Task: estimate the PBEsol ΔSCF on HSE06 geometries result for an As atom (bonded to 1 S at 2.39 Å, 1 Ga at 2.60 Å and 1 In at 2.69 Å; bonded to the added S; 0.9 Å into the In0.5Ga0.5As from the interface) at an As dangling bond (backed by one As, one Ga and one In) with S in place of the As (charge 0; 1.3 Å into the In0.5Ga0.5As from the interface) in a stack of Al2O3/As-terminated In0.5Ga0.5As(001) (remark: atoms' shifts narrowly missed their lab check; one small model of the interface; the alloy is an ordered stand-in).
Answer: ΔBE(As 3d) vs. the interior average of defect-free In0.5Ga0.5As 0.39 eV, As 3d core-level shift in the initial-state approximation, relative to the average for atoms inside the In0.5Ga0.5As in the absence of the defect 0.39 eV and core-hole screening term in the arsenic 3d photoemission shift from the mean line inside the In0.5Ga0.5As before the defect is introduced 0.00 eV

Task: estimate the PBEsol ΔSCF on r2SCAN geometries result for the Mg-vacancy pair (MgGa–VAs) in zinc-blende AsGa (charge 0, atom: As with 3 Ga at 2.42 to 2.44 Å and 1 Mg at 2.60 Å, 2.6 Å from the defect) (remark: such values missed their lab check; one k-point can split like atoms by about 0.3 eV).
Answer: As 3d core-electron binding energy shift (ΔCEBE) relative to the pristine lattice -0.40 eV